DFT results

## rhombohedral LiSc₂NbO₆ (space group R3, no. 146), Nb-site Ti, 1 in 4
DFT-PBEsol results
theoretical widest band gap in the vicinity of the Fermi level: 3.705 eV
theoretical HOMO-LUMO gap: 0.000 eV

## trigonal Rb₂KTaNb₂O₉ (space group P3m1, no. 156)
AM05 results
me*: 0.64 mₑ

## K2GeF6 (space group Fm-3m), (111) surface, 14.2 Å film
r²SCAN+rVV10 results
ionization energy: 8.60 eV

## tetragonal ZrMnPt₂ (space group I4̄m2, no. 119), (100)-oriented surface, 5.9 Å film
DFT-r2SCAN results
N(E) within ~0.2 eV of EF: 0.793 states/eV per atom
spin polarization P close to the Fermi level: -11.18 %
largest single-site spin moment (m_max): 4.084 μB

## orthorhombic In₃Ga₃As₂Sb₄ (space group Pmm2, no. 25), Ga-site Cd (site 1 of 3), 1 in 6
mBEEF results
theoretical HOMO-LUMO gap: 0.000 eV

## hexagonal MgCdZnSe₃ (space group P6₃mc, no. 186), neutral Zn antisite on the Cd site, 36-atom cell, from the pure elements
DFT-HSE06 results
remark: doubtful: it includes the strain energy of another functional's geometry
formation energy E_f: -0.32 eV

## monoclinic Sn₅O₆ (space group P2₁/c, no. 14), O-site Se (site 2 of 3), 1 in 24
DD-RSH-CAM results
theoretical widest band gap in the vicinity of the Fermi level: 2.458 eV
theoretical HOMO-LUMO gap: 2.458 eV

## tetragonal ordered Ta₀.₅Nb₀.₅W (space group P4/mmm, no. 123), Nb-site Cr, 1 in 8
DFT-r2SCAN results
N(E) within ~0.4 eV of EF: 0.700 states/eV per atom

## Al5P2As2Sb (space group Cm)
PET-OMAD-S (machine-learned potential) results
Debye temperature from elastic constants: 378.5 K

## In2Sn7 (space group P-31m), (10-10) surface, 14.8 Å film
DFT-HSE06 results
N(E) within ~0.2 eV of EF: 0.403 states/eV per atom

## MgHf5Ir6 (space group Immm), (001) surface, 6.5 Å film
HSEsol results
remark: doubtful
work function φ: 4.55 eV

## orthorhombic Ni₃AsS (space group Pmc2₁, no. 26)
DFT-PBEsol results
Debye temperature from elastic constants: 261.2 K

## monoclinic Sc₂CoSiGe (space group C2/m, no. 12)
SevenNet-0 (machine-learned potential) results
polycrystalline shear modulus in the Voigt-Reuss-Hill approximation: 36.84 GPa
modulus of elasticity (Hill average): 99.39 GPa
highest Γ-point phonon frequency of the simulation cell: 366.2 cm^-1
Poisson's ratio (Voigt–Reuss–Hill average): 0.349
aggregate compressional wave velocity VP: 5.639 km s⁻¹
polycrystalline transverse sound velocity: 2.715 km s⁻¹

## NiPd3Pt4Sn4 (space group Cm)
PET-OMat-S (machine-learned potential) results
polycrystalline shear modulus in the Voigt-Reuss-Hill approximation: 38.45 GPa
modulus of elasticity (Hill average): 104.8 GPa
highest Γ-point phonon frequency of the simulation cell: 200.5 cm^-1
Poisson's ratio (Voigt–Reuss–Hill average): 0.362
aggregate compressional wave velocity VP: 3.715 km s⁻¹
polycrystalline transverse sound velocity: 1.727 km s⁻¹

## monoclinic Ba₂CN₂BrI (space group Cm, no. 8), N-site As (site 1 of 2), 1 in 8
sX-LDA results
theoretical widest band gap in the vicinity of the Fermi level: 3.247 eV
theoretical HOMO-LUMO gap: 3.247 eV

## Cs2TiBr5I (space group I4mm)
DFT-PBEsol results
remark: without LO-TO splitting
highest-frequency Γ mode without LO–TO splitting: 251 cm^-1

## cubic Ca₄PoTe₃ (space group Pm3̄m, no. 221)
DFT-HSE06 results
ρ: 4.716 g cm⁻³
average nearest-neighbor distance: 3.211 angstrom
lattice constant a: 6.422 angstrom
average distance d_avg from Po to the 6 nearest atoms: 3.211 angstrom
average distance d_avg from Te to the 6 nearest atoms: 3.211 angstrom

## monoclinic NbSnTeS₂Se (space group Cm, no. 8)
HSE03 results
theoretical band-gap energy: 0.00 eV

## monoclinic Cu₂SnS₃ (space group Cc, no. 9), S-site Bi (site 3 of 3), 1 in 18
DFT-r2SCAN results
lattice constant a: 6.715 angstrom
unit-cell edge length b: 11.54 angstrom
lattice parameter c: 6.740 angstrom
mean distance between the dopant and its 4 nearest neighbours: 2.654 angstrom
relative variation of the volume per atom: 2.596 %

## orthorhombic W₂TiMoSi₄ (space group Pmm2, no. 25), Si-site In (next to 4 Mo, 6 Si and 2 W), 1 in 16
HSEsol results
N(E) within ~0.4 eV of EF: 0.354 states/eV per atom

## LaPdAuIn (space group R3m), Li substituting for Au, 1 in 8
DFT-r2SCAN results
N(E) within ~0.4 eV of EF: 0.561 states/eV per atom

## hexagonal Co (space group P6/mmm, no. 191), (0001)-oriented surface, 8.8 Å film
optPBE-vdW results
specific surface energy: 2.77 J/m2
observed: Co (phase not stated): mean surface energy = 2.282 J/m² (high temperature, printed temperature unit doubtful)

## trigonal RhPt₂Ga₂ (space group P3̄m1, no. 164), (101̄0)-oriented surface, 10.7 Å film
mTASK results
N(E) within ~0.2 eV of EF: 0.245 states/eV per atom

## monoclinic HfTiSSe₃ (space group C2/m, no. 12)
r²SCAN+D3(BJ) results
V/N: 22.9 A^3/atom